| Formula | Symmetry | System | Theory | Remark | net reaction energy per atom removed [eV] |
|---|---|---|---|---|---|
| SnF4(001) slab | - | reaction Sn* + 4 F* + 2 CH3SH(g) → Sn vacancy + SnF2(SCH3)2(g) + 2 HF(g) at a top Sn atom (originally bonded to 6 F), in-plane supercell area: 1.65 nm2 | HSE06-D3(BJ)//r²SCAN+rVV10 | r2SCAN+rVV10 missed its lab check on which materials etch | 3.30 |
| amorphous ZrF4 | - | reaction Zr* + 4 F* + 3 HBr(g) → Zr vacancy + ZrFBr3(g) + 3 HF(g) at a top Zr atom (originally bonded to 6 F), in-plane supercell area: 1.39 nm2 | ωB97M-V//r²SCAN+rVV10 | r2SCAN+rVV10 missed its lab check on which materials etch; one site of one small amorphous model | 3.62 |
| GaF3 bulk | R-3c | etch reaction GaF3(s) + 2 THF(g) → GaF3(THF)2(g) | r²SCAN+rVV10 | - | 0.53 |
| LaCl3(10-10) slab | - | reaction La* + 3 Cl* + dmpe(g) → La vacancy + LaCl3(dmpe)(g) (dmpe = 1,2-bis(dimethylphosphino)ethane) at a top La atom (originally bonded to 8 Cl), in-plane supercell area: 1.96 nm2 | RPBE//r²SCAN+rVV10 | not checked against measurements | 0.93 |
| HfF4(-111) slab | - | reaction Hf* + 4 F* + 3 Zn(C2H5)2(g) → Hf vacancy + HfF(C2H5)3(g) + 3 ZnF(C2H5)(g) at a top Hf atom (originally bonded to 6 F), in-plane supercell area: 1.78 nm2 | RPBE//r²SCAN+rVV10 | r2SCAN+rVV10 missed its lab check on which materials etch | 4.79 |
| fluorinated monoclinic HfO2(-111), with 18.3 F per nm² | - | reaction Hf* + 4 F* + 3 HCOOH(g) → Hf vacancy + HfF(HCOO)3(g) + 3 HF(g) at a top Hf atom (originally bonded to 6 F; already out on the surface, 6.3 Å from its lattice site), in a rebuilt form of the surface, 1.31 nm² cell | ωB97M-V//r²SCAN+rVV10 | r2SCAN+rVV10 missed its lab check on which materials etch; the surface has many rebuilt forms, and lower ones may exist; the surface is metastable, as it has a lower form | 2.89 |
| ScF3 bulk | Pm-3m | etch reaction ScF3(s) + H2O(g) → ScF2(OH)(g) + HF(g) | r²SCAN+rVV10 | - | 4.36 |
| 6-fold site of α-AlF3(01-12) | - | reaction Al* + 3 F* + Hacac(g) → Al vacancy + AlF2(acac)(g) + HF(g) at a top Al atom (originally bonded to 6 F), in-plane supercell area: 1.92 nm2 | RPBE//r²SCAN+rVV10 | r2SCAN+rVV10 missed its lab check on which materials etch | 2.43 |
| SrF2(111) slab | - | reaction Sr* + 2 F* + 2 SiI4(g) → Sr vacancy + SrI2(g) + 2 SiFI3(g) at a top Sr atom (originally bonded to 7 F), in-plane supercell area: 1.29 nm2 | r²SCAN+rVV10 | this method missed its lab check on which materials etch | 4.86 |
| In2O3(111) (bixbyite, Ia-3, fluorinated surface, 3.4 F/nm²) | - | reaction In* + 3 F* + Htfac(g) → In vacancy + InF2(tfac)(g) + HF(g) (tfac = trifluoroacetylacetonate) at a top In atom (originally bonded to 3 O and 3 F), in-plane supercell area: 1.78 nm2 | r²SCAN+rVV10 | this method missed its lab check on which materials etch | 5.81 |